[RPBE] ordered Sn0.5Si0.125Ge0.375O2 [Immm, no. 71] (remark: doubtful: it includes the strain energy of another functional's geometry): mixing enthalpy with respect to Cmmm SnGeO4 and Cmmm SnSiO4 = 2.824 meV per atom
[GFN1-xTB (tight binding)] NbWMo2S8 [Pmm2], neutral W-on-Mo antisite (site 2 of 2), 24-atom cell: DOS within ~0.4 eV of EF = 0.380 states/eV per atom
[RPBE] tetragonal Ba122 [I4/mmm, no. 139], (100) surface plane, d_slab = 9.8 Å (remark: doubtful): DOS within ~0.2 eV of EF = 1.043 states/eV per atom
[revTPSS] PdTiSi2 [P21/m, no. 11], Sn_Si center (9-fold site), with 6.25% tin: DOS within ~0.4 eV of EF = 0.460 states/eV per atom
[PBEsol] Ta3As2P [Imm2, no. 44]: a-axis length = 3.402 Å, b-axis lattice constant = 10.15 Å, unit cell dimension c = 11.50 Å, mass density = 12.10 g/cm3, avg. NN distance rNN = 2.546 Å, minimum atomic pair distance r_min = 2.511 Å
[PBE] Rh4CuCoO8 [F-43m, no. 216] (remark: doubtful): DOS within ~0.4 eV of EF = 0.415 states/eV per atom, DOS spin polarization near EF = -28.36 %
[HSE06@PBE] LaYO3 [P3m1]: computed band gap = 5.9 eV
[HSEsol] ordered Mg0.5Cd0.5Se [P3m1, no. 156], (11-20) surface plane, d_slab = 8.6 Å: IP = 6.8 eV
[r2SCAN+rVV10] rock-salt thorium mononitride, (001) surface plane, d_slab = 10.2 Å: work function Φ = 2.8 eV [measured: ThN (Fm-3m): work function = 3.1 eV]
[PET-OMAD-S (machine-learned potential)] NbTa2C3 [I4/mmm, no. 139], B_C center (next to 4 Nb and 2 Ta), 1 of 15 replaced: energy of substitution = 0.1 eV
[r2SCAN] half-Heusler yttrium platinum bismuthide, (110) surface plane, d_slab = 11.9 Å: CBM depth below vacuum = 3.6 eV
[rSCAN] Ga2AlAs3 [Imm2]: computed band gap = 1.4 eV